formula & symmetry & system & method & remark & result \\
\hline
low-cristobalite SiO$_2$(101) with 4.9 single silanol groups per square nanometre & - & reaction O-SiMe2(NMe2)* + O3 → O-SiMe(NMe2)(CH2-OOOH)* (oxidant's insertion; following O-H* + SiMe2(NMe2)2 → O-SiMe2(NMe2)* + HNMe2; the grafted Si is bonded to one O of the surface), surface cell area 1.63 nm² & r²SCAN+rVV10 & not checked against measurements; one determinant describes ozone poorly & E$_{TS}$ relative to separated reactants 0.42 eV; reverse activation energy 2.14 eV \\
low-density a-InGaZnO$_4$ (ρ = 5.24 g/cm³) & - & O atom (bonded to 1 In, 2 Ga and 1 Zn at 1.81 to 2.63 Å), undefected host, quenched structure no. 1 & r²SCAN with semicore states & such values missed their lab check; a learned potential made the glass; the sign means little, as η is near 1 & nuclear quadrupole coupling constant C_Q of ¹⁷O 2.97 MHz \\
the reaction CH3C(CH3)NC* → CH3C(CH2)NC* + H* on Ni/Si-terminated NiSi(111) precovered with 13.0 Si per nm² & - & 1.16 nm² cell & optB88-vdW//rev-vdW-DF2 & the same calculation in rev-vdW-DF2 missed its lab check on clean surfaces' barriers; the surface itself rearranges & transition-state energy relative to the separately adsorbed products 0.97 eV \\
the reaction C2H6* → C2H5* + H* on Al-terminated Al3Ta(110) & - & - & rev-vdW-DF2 & not checked against measurements & surface reaction energy ΔE, each adsorbate in its own cell 0.56 eV \\
LaCu$_2$Si$_2$ & I4/mmm, no. 139 & r²SCAN geometry & LAK & - & specific Sharvin conductance, (001) plane 0.493 ×10¹⁵ S/m²; specific Sharvin conductance, (100) plane 0.477 ×10¹⁵ S/m²; specific Sharvin conductance, (110) plane 0.449 ×10¹⁵ S/m²; specific Sharvin conductance, (101) plane 0.482 ×10¹⁵ S/m²; specific Sharvin conductance, (111) plane 0.458 ×10¹⁵ S/m² \\
decomposition of adsorbed CH$_3$N(C)CH$_2$ to adsorbed CH$_3$NC and adsorbed CH$_2$ on the Mo(110) surface & - & - & harmonic transition-state theory on r²SCAN+rVV10//rev-vdW-DF2 & the same calculation in rev-vdW-DF2 missed its lab check on barriers & log10 of the forward rate coefficient in s⁻¹ at 200 °C 7.7; log10 of the forward rate coefficient in s⁻¹ at 300 °C 8.8; log10 of the forward rate coefficient in s⁻¹ at 400 °C 9.5; log10 of the reverse rate coefficient in s⁻¹ per surface site at 300 °C, for unit coverages of the reacting species -3.3 \\
MoO$_2$Cl$_2$ adsorbed on θ-TaN(0001) whose next N layer is fully replaced by NH & - & molecular adsorbate, areal density 1.12 nm⁻² & vdW-DF2 & not checked against measurements; an idealized termination & adsorption energy (negative if bound) -0.84 eV \\
Si(100)-(2×1) surface with every surface dimer terminated by one H per atom & - & etch step (*Si)2(*SiH)SiF + HF(g) → (*Si)2SiF2 + *SiH2 (HF breaking the Si-Si dimer bond), surface unit cell of 1.18 nm² & ωB97M-V//r²SCAN+rVV10 with a CCSD(T) cluster correction & r2SCAN+rVV10 missed its lab check on barriers & activation energy E$_a$, referenced to the adsorbed state 1.74 eV; transition state energy with respect to the separated reactants 1.39 eV; reverse activation energy 2.96 eV \\